First-principles data

GaN:Zr (P63mc, [Zr] = 2.7×10²¹ cm⁻³, 6.25% of Ga sites), neutral dopants in a periodic supercell, undoped r2SCAN lattice parameters, without SOC | LAK on r²SCAN geometries (remark: not checked against measurements; dopant states pin the Fermi level, so the carrier count is an estimate) | second-lowest minority-spin Zr d conduction-band level, mean energy above the VBM: 5.07 eV | E_bottom of the second-lowest minority-spin Zr d level in the CB measured from the VBM: 4.51 eV | E_top − E_VBM of the second-lowest minority-spin Zr d-derived level in the conduction band: 5.94 eV | occupation of the second-lowest resonant Zr d level in the conduction band, spin-minority channel: 0.0 % | Zr share of the second-lowest minority-spin Zr d level in the conduction band: 50 %